Simulation summary

[r2SCAN] SiSn (space group P-6m2): V/N = 27.1 Å^3/atom
[PET-OMAD-S (machine-learned potential)] BiSr4As (space group Cmcm): frequency of the lowest Γ-point optical mode (negative values denote imaginary frequencies) = -54.25 cm-1
[MACE-MPA-0 (machine-learned potential)] Hg3MgS3Te (space group Pmn21): V/N = 28.5 Å^3/atom
[GW (G₀W₀@r2SCAN)] strontium metatantalate (space group C2/m): computed E_g^dir = 6.361 eV [lab value: SrTa2O6 (orthorhombic, Pnma): band gap 4.4 eV]
[PET-OMat-S (machine-learned potential)] t-hafnium dioxide, under uniaxial strain of +1% in the [110] direction: strain energy per atom = 1.462 meV per atom, tension-positive uniaxial stress = 4.185 GPa
[PBEsol] Pt2Rh (space group Immm): frequency of the lowest Γ-point optical mode (negative values denote imaginary frequencies) = 112.2 cm-1
[HSE03] Si4GeC3 (space group P-43m): density of states within about 0.2 eV of the Fermi energy = 0.083 states/eV per atom
[r2SCAN] ScAl3N4 (space group Amm2), -1% biaxial strain in the (010) plane: V/N = 11.3 Å^3/atom
[r2SCAN+D3(BJ)-ATM] strontium tin oxide (space group Cmcm): formation energy from the elements = -2.47 eV/atom
[HISS] Hg2NiCo (space group P4/mmm) (remark: not the ground state): frequency of the lowest Γ-point optical mode (negative values denote imaginary frequencies) = 77.12 cm-1
[r2SCAN] Li2BeS2 (space group Ibam): crystal density = 1.959 g/cm³, mean nearest-neighbour distance = 2.261 Å, unit cell dimension a = 5.672 Å, cell length b = 9.941 Å, cell length c = 5.233 Å, average nearest-neighbor distance around Li (CN = 10) = 2.803 Å
[r2SCAN] Li3Na3TePo2 (space group Imm2) (remark: without LO-TO splitting): ω_max(Γ) = 261 cm-1
[HSE06] iron disilicide (space group I4/mcm) (remark: not the ground state): formation energy from the elements = -0.01 eV/atom [lab value: FeSi2 (Cmce): formation enthalpy -81.2 kJ/mol (298 K)]
[PBEsol] BaSn2F6 (space group Immm): frequency of the lowest Γ-point optical mode (negative values denote imaginary frequencies) = -77.94 cm-1, mean electronic dielectric constant ε_∞ = 3.315, directionally averaged long-wavelength refractive index = 1.821
[MACE-MPA-0 (machine-learned potential)] MgSr2Zn (space group P4/mmm): elastic tensor component C44 = 22.23 GPa, ν_H = 0.221, polycrystalline longitudinal sound velocity = 3.783 km/s, polycrystalline shear wave velocity = 2.264 km/s, Debye characteristic temperature from elastic data = 231.8 K
[MACE-MPA-0 (machine-learned potential)] NaTlSe2 (space group P-6m2): incompressibility = 22 GPa